Simulation summary

We ran DFT-PBEsol on BaCaRuO4 (I4mm) (-3% biaxial strain in the (001) plane) and found that its lattice parameter a is 3.743 Å, its c is 13.02 Å, its ρ is 6.238 g cm⁻³, its mean nearest-neighbour distance is 2.113 Å, its minimum first-shell coordination distance d_min of Ru is 1.874 Å and its longest center-to-vertex distance in the Ru coordination polyhedron is 2.179 Å.